formula & system & method & remark & result \\
\hline
water-induced Ge–O bond scission in aqueous Ge(SiH$_{3}$)$_{3}$-OH (a molecular model of SiGe) & model with 3 extra explicit waters, reacting directly in pure water without forming an adduct & ωB97M-V/C-PCM//B3LYP-D4 & this method missed its lab check & Gibbs free energy of the reactant complex relative to the separated reactants at 25 °C 15.5 kJ mol⁻¹; relative free energy of the TS (Ge-O formation, Ge-O cleavage and 4 H transfers, separated reactants = 0, 25 °C) 109.0 kJ mol⁻¹; free energy of the product complex with respect to the isolated reactants at 25 °C 13.2 kJ mol⁻¹ \\
Si–Ge bond cleavage in Si(GeH$_{3}$)(SiH$_{3}$)(OH)-GeH$_{3}$ (a cluster model of SiGe) by HF in aqueous solution & 3 additional explicit H₂O, etchant at 1 mol L⁻¹, associative reaction path & ωB97M-V/C-PCM//B3LYP-D4 & this method missed its lab check & Gibbs free energy of the reactant complex relative to the separated reactants at 25 °C 23.7 kJ mol⁻¹; Gibbs free energy of the first intermediate (adduct) relative to the separated reactants at 25 °C 69.7 kJ mol⁻¹; G(TS2) − G(separated reactants) for the Si–Ge bond-breaking step at 25 °C 85.8 kJ mol⁻¹; free energy of intermediate 2, with the bond cleaved and a new group on the centre, relative to the isolated reactants at 25 °C 67.1 kJ mol⁻¹; Gibbs free energy of TS3 (2 H transfers) relative to the separated reactants at 25 °C 69.0 kJ mol⁻¹; free energy of the product complex with respect to the isolated reactants at 25 °C -65.7 kJ mol⁻¹ \\